Relaxed structures from a DFT study of C on As's site at the B core of the 30° Shockley partial in BAs (F-43m)

They can include metastable forms and reference structures, such as a clean host or a free molecule. Learned potentials proposed many of the starting structures, and made any amorphous part.

The defect in the dipole's cell (As287B288C), relaxed in r2SCAN:
576
Lattice="18.0959 -16.6167 0.8433 17.1672 16.6167 -0.6945 0 0 13.5337" pbc="T T T"
As 10.553 7.954 -0.267
B 12.529 8.64 -0.168
B 24.282 8.593 -0.183
B 14.58 3.107 -0.055
As 14.531 5.18 -0.113
As 20.431 5.176 -0.077
B 16.489 5.865 -0.091
B 22.388 5.869 -0.109
As 16.469 7.938 -0.105
As 22.334 7.925 -0.14
B 18.426 8.622 -0.1
As 12.544 10.726 -0.147
As 18.428 10.694 -0.078
B 14.523 11.401 -0.087
B 20.382 11.377 -0.097
As 18.516 2.416 -0.016
B 20.455 3.109 -0.04
As 20.404 13.45 -0.042
As 14.569 13.478 -0.018
B 16.546 14.168 0.005
As 16.665 -0.35 0.09
B 12.8 0.333 0.079
B 18.597 0.343 0.07
B 22.656 -2.402 0.224
As 10.905 -0.388 0.153
B 10.939 -2.474 0.257
As 24.709 -5.848 0.38
B 9.054 -5.308 0.404
As 9.052 -3.288 0.397
As 26.684 -3.008 0.422
As 7.102 -5.966 0.511
B 26.681 -5.123 0.472
B 5.177 -2.479 0.606
As 5.226 -0.375 0.74
B 28.699 -2.353 0.774
B 3.343 0.351 0.826
As 34.771 -0.354 0.97
B 32.854 0.356 1.019
As 3.543 2.434 1.007
B 5.549 3.112 1.082
As 28.836 -0.262 1.156
As 5.591 5.192 1.157
B 29.108 3.192 1.285
B 7.578 5.858 1.32
As 29.066 5.233 1.363
B 9.565 8.666 1.39
As 9.648 2.366 1.5
As 27.161 2.602 1.519
As 11.565 5.173 1.496
As 13.517 7.948 1.54
As 25.267 7.895 1.497
B 11.608 3.093 1.565
B 23.368 3.133 1.593
As 17.477 5.175 1.61
As 23.392 5.19 1.587
B 13.531 5.868 1.558
B 19.427 5.861 1.602
As 19.403 7.93 1.588
B 15.484 8.631 1.582
B 21.352 8.614 1.559
As 15.495 10.708 1.606
As 21.346 10.677 1.575
B 17.459 11.392 1.623
As 8.094 -0.566 1.747
B 21.538 0.354 1.732
As 15.577 2.414 1.663
As 21.446 2.423 1.651
B 17.523 3.104 1.661
B 25.416 5.804 1.738
As 17.498 13.467 1.686
B 19.457 14.16 1.676
B 17.744 -13.473 1.843
As 13.748 -0.361 1.805
As 19.604 -0.346 1.764
As 25.4 -0.272 1.755
B 9.904 0.313 1.81
B 15.678 0.342 1.772
As 15.785 -14.17 1.855
As 17.787 -11.401 1.909
B 19.753 -10.712 1.925
B 15.853 -7.949 1.948
As 15.844 -5.881 1.936
B 17.792 -5.185 1.924
As 17.751 -3.114 1.875
B 13.837 -2.434 1.888
B 19.697 -2.418 1.872
B 13.866 -10.702 1.977
As 13.903 -8.644 1.982
As 19.775 -8.635 1.951
B 21.74 -7.947 1.993
As 21.737 -5.866 1.975
B 11.941 -5.215 1.992
B 23.7 -5.165 2.037
As 11.913 -3.147 1.952
As 23.67 -3.082 1.966
B 25.622 -2.339 2.022
As 25.693 -8.657 2.14
B 10.018 -7.983 2.088
As 10.014 -5.938 2.087
B 8.07 -2.572 2.078
As 27.676 -5.848 2.208
B 6.123 -5.262 2.214
As 6.131 -3.208 2.249
B 27.143 0.639 2.183
B 29.661 -5.181 2.375
B 6.346 0.315 2.41
As 29.699 -3.095 2.45
B 31.705 -2.433 2.524
As 2.383 -0.362 2.5
B 0.464 0.35 2.549
As 31.894 -0.348 2.694
B 30.016 0.365 2.777
As 6.553 2.385 2.767
As 30.069 2.465 2.927
B 8.576 3.03 3.094
B 26.24 3.613 3.142
As 8.577 5.14 3.058
C 26.213 5.278 3.131
B 27.84 5.817 3.062
As 10.553 7.956 3.117
B 10.554 5.856 3.151
B 22.351 5.861 3.245
As 22.333 7.927 3.235
B 12.527 8.642 3.216
B 24.279 8.625 3.17
As 12.541 10.731 3.237
As 12.62 2.403 3.307
As 24.373 2.525 3.279
B 14.575 3.104 3.33
B 20.455 3.107 3.337
As 14.527 5.178 3.271
As 20.411 5.175 3.292
B 16.486 5.865 3.292
As 16.468 7.938 3.278
B 18.425 8.623 3.282
As 18.431 10.696 3.304
B 14.519 11.403 3.3
B 20.386 11.381 3.284
As 20.418 13.455 3.337
B 18.615 0.342 3.447
B 24.381 0.414 3.391
As 18.518 2.414 3.364
As 14.562 13.48 3.371
B 16.537 14.169 3.394
As 18.697 -14.175 3.525
B 20.674 -13.477 3.548
As 16.68 -0.353 3.469
As 22.493 -0.312 3.461
B 12.741 0.333 3.483
B 14.839 -13.461 3.572
As 14.86 -11.394 3.63
As 20.727 -11.403 3.617
B 16.815 -10.706 3.609
As 16.835 -8.635 3.634
B 18.791 -7.945 3.637
As 18.782 -5.871 3.625
B 14.856 -5.204 3.627
B 20.739 -5.178 3.646
As 14.821 -3.129 3.581
As 20.699 -3.103 3.589
B 10.925 -2.46 3.644
B 16.759 -2.427 3.554
B 22.65 -2.389 3.612
As 10.809 -0.394 3.557
B 22.705 -10.722 3.679
As 10.95 -8.713 3.749
As 22.73 -8.637 3.701
B 12.907 -7.99 3.681
As 12.912 -5.914 3.672
B 24.705 -7.948 3.797
As 24.712 -5.849 3.762
B 9.028 -5.24 3.79
As 9.014 -3.174 3.789
As 26.7 -3.02 3.798
As 7.092 -5.941 3.882
B 26.687 -5.129 3.852
B 5.207 -2.483 3.987
B 27.21 0.633 3.997
B 28.725 -2.368 4.135
As 5.341 -0.394 4.099
B 3.413 0.341 4.18
As 34.745 -0.354 4.377
As 28.964 -0.286 4.415
B 32.822 0.355 4.429
As 3.556 2.428 4.381
B 5.555 3.106 4.454
As 5.596 5.189 4.535
B 25.42 5.803 4.566
As 27.189 2.593 4.688
B 29.129 3.201 4.652
As 29.069 5.238 4.667
B 7.58 5.856 4.701
As 25.269 7.892 4.804
B 9.564 8.666 4.775
As 9.621 2.356 4.89
As 11.559 5.167 4.881
As 23.391 5.192 4.888
B 13.528 5.864 4.942
As 13.516 7.945 4.922
B 21.35 8.612 4.935
As 25.528 -0.256 5.015
As 15.58 2.414 5.043
As 21.438 2.425 5.038
B 11.595 3.084 4.951
B 17.525 3.105 5.042
B 23.358 3.135 4.964
As 17.477 5.175 4.993
B 19.425 5.861 4.98
As 19.402 7.929 4.968
B 15.484 8.628 4.965
As 15.497 10.705 4.988
As 21.343 10.674 4.958
B 17.462 11.391 5.005
B 15.689 0.342 5.141
B 21.516 0.354 5.138
As 17.503 13.466 5.065
B 19.463 14.159 5.054
As 15.777 -14.17 5.245
B 17.738 -13.473 5.232
As 13.765 -0.361 5.168
As 19.592 -0.347 5.165
B 9.797 0.301 5.248
As 17.784 -11.4 5.291
B 13.866 -10.698 5.318
B 19.751 -10.71 5.309
As 19.774 -8.633 5.334
B 15.854 -7.948 5.328
As 15.843 -5.88 5.319
B 17.791 -5.186 5.307
As 11.916 -3.148 5.325
As 17.749 -3.114 5.259
As 23.683 -3.071 5.343
B 13.84 -2.434 5.264
B 19.694 -2.419 5.258
As 13.905 -8.641 5.356
B 10.02 -7.983 5.442
B 21.742 -7.944 5.376
As 10.016 -5.94 5.447
As 21.74 -5.862 5.357
B 11.943 -5.216 5.368
B 23.707 -5.159 5.417
B 25.648 -2.327 5.383
As 25.693 -8.658 5.522
B 8.043 -2.565 5.546
As 27.673 -5.847 5.593
B 6.118 -5.267 5.598
As 6.117 -3.217 5.649
B 29.655 -5.178 5.762
As 29.689 -3.09 5.842
B 31.688 -2.429 5.915
As 8.034 -0.561 5.911
As 2.413 -0.362 5.861
B 6.232 0.333 5.851
B 0.494 0.351 5.913
As 31.8 -0.337 6.107
B 29.849 0.39 6.199
As 6.527 2.397 6.162
As 30.023 2.468 6.318
As 8.572 5.142 6.444
As 26.246 5.195 6.433
B 28.173 5.9 6.417
B 8.566 3.035 6.482
B 26.279 3.124 6.504
B 10.552 5.855 6.536
As 10.553 7.954 6.5
B 24.281 8.592 6.524
As 24.353 2.447 6.648
B 22.383 5.869 6.601
As 22.333 7.925 6.61
B 12.529 8.639 6.597
As 12.544 10.725 6.617
B 24.512 0.389 6.739
As 12.63 2.404 6.686
As 18.514 2.416 6.748
B 14.58 3.107 6.711
B 20.452 3.109 6.719
As 14.53 5.18 6.654
As 20.426 5.176 6.662
B 16.488 5.865 6.676
As 16.468 7.938 6.662
B 18.425 8.622 6.665
As 18.428 10.694 6.688
B 14.523 11.4 6.679
B 20.381 11.377 6.668
As 20.404 13.45 6.724
As 14.57 13.477 6.748
As 22.559 -0.332 6.82
B 12.799 0.333 6.845
B 18.596 0.343 6.835
B 16.546 14.168 6.772
As 18.708 -14.175 6.903
B 20.682 -13.479 6.926
B 16.757 -2.423 6.938
As 10.905 -0.388 6.919
As 16.665 -0.35 6.856
B 14.815 -13.471 6.959
As 14.839 -11.399 7.001
As 20.73 -11.405 6.996
B 16.804 -10.71 6.987
As 16.831 -8.638 7.015
B 18.789 -7.947 7.02
As 18.782 -5.873 7.007
B 14.861 -5.192 7.01
B 20.74 -5.181 7.028
As 14.821 -3.121 6.965
As 20.701 -3.105 6.97
B 10.939 -2.474 7.022
B 22.656 -2.403 6.991
B 22.708 -10.725 7.06
As 10.993 -8.658 7.123
As 22.73 -8.639 7.083
B 12.934 -7.957 7.063
As 12.922 -5.893 7.054
As 24.709 -5.85 7.146
B 24.704 -7.949 7.18
As 7.101 -5.967 7.248
B 9.054 -5.308 7.164
B 26.681 -5.126 7.237
As 9.052 -3.288 7.162
As 26.687 -3.012 7.187
B 5.177 -2.479 7.373
B 28.707 -2.37 7.54
As 5.226 -0.375 7.508
B 3.342 0.35 7.593
As 34.771 -0.354 7.736
B 32.853 0.355 7.783
As 3.543 2.434 7.773
B 5.549 3.111 7.849
As 28.851 -0.293 7.922
As 5.59 5.191 7.924
B 29.113 3.185 8.062
As 29.132 5.232 8.091
B 7.577 5.857 8.087
As 27.18 2.522 8.249
B 25.263 5.903 8.177
As 25.245 7.947 8.208
B 9.565 8.664 8.157
As 9.648 2.365 8.267
B 11.608 3.093 8.332
B 23.368 3.127 8.346
As 11.565 5.173 8.263
As 23.335 5.192 8.3
B 13.532 5.868 8.326
As 13.518 7.948 8.307
B 15.486 8.63 8.349
B 21.355 8.611 8.318
As 21.348 10.674 8.338
As 15.578 2.415 8.43
As 21.441 2.422 8.413
B 17.525 3.105 8.427
As 17.483 5.175 8.375
B 19.437 5.862 8.36
As 19.406 7.929 8.351
As 15.496 10.707 8.374
B 17.46 11.391 8.391
B 19.458 14.159 8.443
As 8.094 -0.567 8.514
As 19.602 -0.347 8.529
As 25.397 -0.293 8.518
B 15.679 0.343 8.539
B 21.535 0.351 8.497
As 17.499 13.466 8.453
As 15.786 -14.17 8.62
B 17.744 -13.474 8.609
As 17.752 -3.113 8.641
B 19.697 -2.419 8.638
As 13.748 -0.36 8.571
B 9.904 0.312 8.577
As 17.784 -11.401 8.67
B 13.905 -10.701 8.724
B 19.75 -10.713 8.688
As 13.913 -8.638 8.743
As 19.773 -8.637 8.716
B 15.86 -7.946 8.712
As 15.847 -5.877 8.701
As 21.735 -5.87 8.741
B 17.794 -5.184 8.69
As 11.913 -3.145 8.717
As 23.666 -3.091 8.732
B 13.838 -2.433 8.654
B 10.026 -7.987 8.841
B 21.739 -7.949 8.759
B 11.945 -5.213 8.757
B 23.698 -5.171 8.803
B 8.071 -2.574 8.845
B 25.619 -2.355 8.788
As 25.692 -8.658 8.906
As 10.015 -5.937 8.85
B 27.167 0.571 8.942
As 27.676 -5.851 8.974
B 6.128 -5.274 8.971
As 6.134 -3.216 9.012
B 29.663 -5.19 9.142
As 29.705 -3.109 9.217
B 6.346 0.314 9.177
B 31.709 -2.438 9.291
As 2.383 -0.363 9.267
B 0.464 0.35 9.315
As 31.902 -0.353 9.461
B 30.023 0.351 9.545
As 6.553 2.384 9.534
As 30.077 2.453 9.696
As 8.576 5.14 9.825
B 28.169 5.917 9.803
B 8.576 3.029 9.861
B 26.214 3.283 9.905
As 26.211 5.285 9.898
B 10.554 5.856 9.919
As 10.553 7.955 9.885
B 24.276 8.614 9.938
As 24.33 2.458 10.046
As 14.532 5.178 10.038
B 22.359 5.869 10.012
As 16.471 7.938 10.045
As 22.33 7.93 10.002
B 12.528 8.641 9.984
B 18.43 8.621 10.049
As 12.542 10.728 10.006
As 12.621 2.403 10.074
As 18.521 2.415 10.131
B 14.576 3.104 10.097
B 20.459 3.107 10.104
As 20.417 5.176 10.058
B 16.494 5.865 10.06
As 18.433 10.694 10.071
B 14.52 11.401 10.068
B 20.39 11.378 10.051
As 14.564 13.478 10.14
As 20.419 13.452 10.104
As 16.682 -0.349 10.236
As 22.479 -0.335 10.227
B 12.742 0.333 10.25
B 18.616 0.344 10.214
B 24.365 0.37 10.158
B 16.538 14.168 10.162
As 18.698 -14.175 10.291
B 14.844 -13.464 10.339
B 20.674 -13.478 10.315
As 14.827 -3.121 10.348
B 16.763 -2.422 10.321
As 10.809 -0.394 10.324
As 14.874 -11.396 10.396
As 20.723 -11.404 10.384
B 16.823 -10.707 10.376
B 22.703 -10.723 10.446
As 16.837 -8.636 10.4
B 12.942 -7.953 10.448
B 18.792 -7.947 10.404
As 12.929 -5.891 10.438
As 18.781 -5.874 10.392
B 14.867 -5.191 10.394
B 20.736 -5.184 10.413
As 20.694 -3.111 10.356
B 10.926 -2.46 10.411
B 22.641 -2.405 10.378
As 11.002 -8.655 10.513
As 22.728 -8.638 10.468
As 24.71 -5.852 10.529
B 24.704 -7.95 10.564
As 7.094 -5.946 10.648
B 9.03 -5.244 10.557
B 26.687 -5.134 10.619
As 9.015 -3.177 10.556
As 26.701 -3.028 10.565
B 5.21 -2.491 10.754
B 27.228 0.567 10.767
B 28.735 -2.388 10.902
As 5.343 -0.399 10.866
B 3.414 0.339 10.947
As 34.747 -0.354 11.145
As 3.557 2.427 11.148
As 28.986 -0.317 11.186
B 32.824 0.354 11.198
B 5.555 3.105 11.221
As 5.595 5.188 11.302
B 29.133 3.193 11.41
As 27.213 2.514 11.49
As 29.139 5.237 11.468
B 7.58 5.856 11.468
B 9.564 8.666 11.543
As 11.56 5.167 11.647
As 25.244 7.949 11.628
As 9.621 2.355 11.657
B 11.595 3.084 11.718
B 23.364 3.129 11.745
As 23.334 5.194 11.709
B 13.53 5.864 11.709
B 25.263 5.907 11.655
As 13.517 7.945 11.69
As 19.406 7.928 11.739
B 15.486 8.628 11.732
B 21.354 8.609 11.711
As 21.345 10.671 11.729
As 25.525 -0.276 11.782
As 15.582 2.415 11.811
As 21.438 2.422 11.809
B 17.528 3.105 11.811
As 17.486 5.175 11.764
B 19.44 5.861 11.757
As 15.498 10.704 11.756
B 17.463 11.39 11.772
As 17.504 13.465 11.832
B 19.464 14.158 11.82
As 13.766 -0.36 11.936
As 19.591 -0.347 11.933
B 15.69 0.343 11.909
B 21.517 0.35 11.906
As 15.78 -14.171 12.014
B 17.74 -13.473 12
As 17.75 -3.113 12.027
B 13.842 -2.433 12.032
B 19.694 -2.42 12.026
B 9.797 0.3 12.015
As 17.783 -11.401 12.063
B 13.91 -10.697 12.105
B 19.749 -10.71 12.078
As 13.916 -8.636 12.129
As 19.773 -8.634 12.102
B 15.861 -7.945 12.098
B 21.74 -7.946 12.144
As 15.847 -5.877 12.087
As 21.738 -5.865 12.125
B 11.947 -5.214 12.136
B 17.794 -5.185 12.075
As 11.917 -3.146 12.094
As 23.679 -3.078 12.111
B 10.026 -7.988 12.222
As 10.017 -5.94 12.218
B 23.705 -5.163 12.184
B 25.644 -2.34 12.152
As 25.693 -8.659 12.29
B 8.044 -2.567 12.313
As 27.673 -5.847 12.362
B 6.123 -5.28 12.375
As 6.12 -3.225 12.419
B 29.656 -5.181 12.533
As 29.689 -3.093 12.615
As 2.414 -0.363 12.628
B 6.233 0.332 12.617
B 31.689 -2.43 12.683
As 8.034 -0.563 12.677
B 0.495 0.35 12.681
As 31.804 -0.338 12.877
As 6.527 2.396 12.928
B 29.854 0.389 12.967
As 30.027 2.469 13.086
B 8.566 3.035 13.248
As 8.572 5.142 13.21
B 28.172 5.898 13.187
B 26.28 3.126 13.281
As 26.247 5.197 13.347
B 10.552 5.855 13.302
As 24.356 2.447 13.428
B 24.514 0.388 13.507
As 12.63 2.404 13.453
As 22.561 -0.332 13.589
As 18.708 -14.175 13.671
B 14.818 -13.47 13.727
B 20.682 -13.48 13.693
As 14.821 -3.121 13.733
As 20.701 -3.105 13.738
B 16.757 -2.423 13.706
As 14.844 -11.399 13.793
As 20.73 -11.405 13.765
B 16.807 -10.71 13.767
B 22.708 -10.725 13.828
As 16.832 -8.638 13.787
B 12.934 -7.958 13.833
B 18.79 -7.947 13.789
As 12.922 -5.894 13.824
As 18.782 -5.873 13.776
B 14.861 -5.192 13.778
B 20.74 -5.18 13.796
As 10.993 -8.659 13.903
As 22.731 -8.639 13.85
B 24.704 -7.948 13.947
